harmonic transition-state theory on r2SCAN+rVV10//rev-vdW-DF2 gives the reaction CH3C(O)NC* + O* → CH2C(O)NC* + OH* on the Ru(10-15) surface (remark: the same calculation in rev-vdW-DF2 missed its lab check on barriers; the barrier may be too low, as DFT didn't follow the whole path) a log10 k_fwd (s⁻¹ per site, unit coverages) at 200 °C of -2.1, a log10 k_fwd (s⁻¹ per site, unit coverages) at 300 °C of 0.4, a log10 k_fwd (s⁻¹ per site, unit coverages) at 400 °C of 2.1 and a base-10 logarithm of the per-site reverse rate constant in s⁻¹ at 300 °C and unit coverages of 1.0.
harmonic transition-state theory on RPBE//rev-vdW-DF2 gives the reaction cyclo[CH2CH2CH2CHCH]* → cyclo[CH2CH2CHCHCH]* + H* on Si-terminated hexagonal MoSi2(10-11) (remark: a much lower path may exist) a log10 of the rate constant of the forward reaction in s⁻¹ at 200 °C of -2.2, a log10 of the rate constant of the forward reaction in s⁻¹ at 300 °C of 0.6, a log10 of the rate constant of the forward reaction in s⁻¹ at 400 °C of 2.6, a base-10 logarithm of the per-site reverse rate constant in s⁻¹ at 300 °C and unit coverages of 8.8 and a log10 of the reactive sticking probability at 300 °C of -13.5.